NbV2B6 (P6/mmm, No. 191) | rev-vdW-DF2 (remark: doubtful: it includes the strain energy of another functional's geometry) | formation energy -0.7 eV/atom
Sr2SeS2 (C2/m) | r2SCAN+D4 | formation energy -1.9 eV/atom